Calculated properties

According to LAK on r2SCAN geometries, an O atom (bonded to 1 In and 2 Ga; 3.29 Å from the defect) at an O vacancy (charge +2; the missing O was bonded to 3 Ga; nearest metals Ga at 2.1 Å, Ga at 2.4 Å, Ga at 2.5 Å, In at 3.2 Å and Ga at 3.3 Å) in In-Ga-O in the amorphous phase (In:Ga at. ratio 1:2) (remark: such values missed their lab check; a learned potential made the glass) has a quadrupole coupling C_Q of ¹⁷O of 4.94 MHz. According to HSE06 on r2SCAN geometries, an O atom (bonded to 4 Zn at 1.90 to 2.36 Å) in In-Zn-O in the amorphous phase (In:Zn at. ratio 1:1) (sample 5, generated by quenching, no defect introduced) (remark: such values missed their lab check; a learned potential made the glass) has a quadrupole coupling C_Q of ¹⁷O of 2.49 MHz.